| formula | symmetry | case | method | result | experiment |
|---|---|---|---|---|---|
| monoclinic V₂NbTaO₁₀ | Pm | nitrogen replacing oxygen (site 10 of 10), 10% N | r2SCAN | net spin magnetization integrated over the cell 1 μB; highest spin magnetic moment among all atomic sites 0.614 μB | - |
| Cu | Fm-3m | (001) surface, 5.3 Å film | PBEsol | work function Φ 4.76 eV | work function 4.59 eV (fcc, single crystal, (001) face) |
| Al3Ga3As2Sb4 | C222 | - | PET-OMat-S (machine-learned potential) | G_Hill 31.65 GPa; aggregate Young's modulus Y (VRH) 78.51 GPa; largest normal-mode wavenumber at the simulation cell's Brillouin-zone center 318.7 cm-1; enthalpy of mixing ΔH_mix from the I4̄m2 end members Ga₃AsSb₂ and Al₃AsSb₂ 1.816 meV/atom; ν_VRH 0.240; empirically predicted hardness H_V 4.779 GPa | - |
| Sb₄Se₃Te₃ | - | phosphorus replacing selenium (site 3 of 3) in a sheet, 1 in 6 | r2SCAN | a-axis length 4.125 Å; lattice parameter b 7.148 Å; distance between the outermost atomic planes 7.221 Å; average bond length at the dopant site (3 nearest neighbors) 2.627 Å; per-atom area change ΔA/A_0 -1.813 % | - |